Calculated properties

Within transition-state theory on HSE06-D3(BJ)//r2SCAN+rVV10, the reaction O-[C3H9Si]* + Ru(EtCp)2 → O-Ru(EtCp)* + [C3H9Si]EtCp (Ru(EtCp)2 = bis(ethylcyclopentadienyl)ruthenium) at a full inhibitor layer of hexamethyldisilazane (bound by SiMe3(NHSiMe3) + H* → SiC3H9* + SiC3H11N; 2.8 per nm²) on amorphous SiO2 with 4.1×10¹⁴ OH/cm² (1.45 nm² cell, gas at 10 Pa) (remark: not checked against measurements; from a constrained structure, not a true saddle; one patch of a glass that a learned potential made; the slab has a lower form; with estimated vibrations) is found to have a Arrhenius activation energy of the reaction from the adsorbed state (250 °C) of 4.43 eV, a log10 of the rate constant of the reaction from the adsorbed state in s⁻¹ (250 °C) of -31.6 and a log10 of the reaction probability per collision (250 °C) of -45.1.